{"formula": "hafnium antimonide Hf2Sb", "sg": "Pnnm", "xc": "DFT-r2SCAN", "formation energy [eV/atom]": -0.5}
{"formula": "Ba-La-Ga compound BaLa5Ga3", "sg": "P1", "xc": "DFT-r2SCAN", "formation energy [eV/atom]": -0.5}
{"formula": "chromium rhenium fluoride CrReF7", "sg": "C2221", "xc": "r2SCAN+U+rVV10", "formation energy [eV/atom]": -2.6}
{"formula": "AcSbS3", "sg": "Pnma", "case": "no spin", "xc": "r2SCAN+rVV10", "formation energy [eV/atom]": -1.4}
{"formula": "La2Ni2Se5", "sg": "C2", "xc": "r2SCAN+rVV10", "formation energy [eV/atom]": -1.4}
{"formula": "ZnWSiN4", "sg": "Pc", "xc": "DFT-r2SCAN", "formation energy [eV/atom]": -0.6}
{"formula": "niobium carbide Nb8C", "sg": "P-1", "xc": "DFT-r2SCAN", "formation energy [eV/atom]": -0.2}
{"formula": "YRuSiO6", "sg": "P-31c", "xc": "DFT-r2SCAN", "formation energy [eV/atom]": -2.5}
{"formula": "Bi2Ni2S5", "sg": "C2/m", "xc": "DFT-r2SCAN", "formation energy [eV/atom]": -0.4}
{"formula": "YAgTa2Te6", "sg": "P-1", "xc": "r2SCAN+rVV10", "formation energy [eV/atom]": -0.6}
{"formula": "strontium cobalt nitride Sr4CoN3", "sg": "Pmmm", "xc": "DFT-r2SCAN", "formation energy [eV/atom]": -0.6}
{"formula": "calcium hafnium germanide CaHfGe2", "sg": "P21/m", "xc": "DFT-r2SCAN", "formation energy [eV/atom]": -0.6}
{"formula": "strontium scandium oxide SrScO2", "sg": "C2/c", "xc": "DFT-r2SCAN", "formation energy [eV/atom]": -3.1}
{"formula": "K3BN2", "sg": "P21/c", "case": "no spin", "xc": "DFT-r2SCAN", "formation energy [eV/atom]": -0.6}
{"formula": "tungsten carbide WC", "sg": "I41md", "xc": "DFT-r2SCAN", "formation energy [eV/atom]": -0.2, "observed": "WC (P-6m2): formation enthalpy = -37.7 kJ/mol (298 K)"}
{"formula": "α-PbF2", "sg": "Pnma", "xc": "DFT-r2SCAN", "formation energy [eV/atom]": -2.6, "observed": "formation enthalpy = -664 kJ/mol (orthorhombic)"}
{"formula": "Hf2TiO5", "sg": "Amm2", "xc": "r2SCAN+U", "formation energy [eV/atom]": -3.3}
{"formula": "Y3(C6N9)(CN2)3", "sg": "C2/m", "xc": "r2SCAN+rVV10", "formation energy [eV/atom]": -0.4}
{"formula": "BiSbS", "sg": "P3m1", "xc": "DFT-r2SCAN", "formation energy [eV/atom]": -0.2}
{"formula": "zirconium germanide ZrGe7", "sg": "P2/c", "xc": "DFT-r2SCAN", "formation energy [eV/atom]": -0.2}
{"formula": "BaIr2O5", "sg": "P4/mmm", "xc": "DFT-r2SCAN", "formation energy [eV/atom]": -1.3}
{"formula": "Cr-Ni-Ir compound CrNi2Ir", "sg": "P3121", "xc": "DFT-r2SCAN", "formation energy [eV/atom]": -0.1}
{"formula": "Mg5Fe3H20", "sg": "I-4m2", "xc": "DFT-r2SCAN", "formation energy [eV/atom]": -0.2}
{"formula": "RhPS", "sg": "Pca21", "xc": "DFT-r2SCAN", "formation energy [eV/atom]": -0.9}
{"formula": "TiVO4(NO3)", "sg": "Pbca", "xc": "r2SCAN+rVV10", "formation energy [eV/atom]": -2.0}
{"formula": "strontium copper oxide SrCu3O3", "sg": "P6122", "xc": "DFT-r2SCAN", "formation energy [eV/atom]": -1.3}
{"formula": "Au4PCl", "sg": "P-1", "xc": "r2SCAN+rVV10", "formation energy [eV/atom]": -0.2}
{"formula": "TaPt2B", "sg": "P6222", "xc": "DFT-r2SCAN", "formation energy [eV/atom]": -0.3}
{"formula": "yttrium chromium manganese carbide Y2CrMnC4", "sg": "Pmm2", "xc": "DFT-r2SCAN", "formation energy [eV/atom]": -0.3}
{"formula": "Ti-Cr-In-Sn compound Ti4Cr2InSn", "sg": "P-4m2", "xc": "DFT-r2SCAN", "formation energy [eV/atom]": -0.2}
{"formula": "hafnium niobium silicide HfNbSi2", "sg": "Pmc21", "xc": "DFT-r2SCAN", "formation energy [eV/atom]": -0.7}
{"formula": "strontium yttrium manganese oxide Sr2YMnO5", "sg": "Cmcm", "xc": "r2SCAN+U", "formation energy [eV/atom]": -2.9}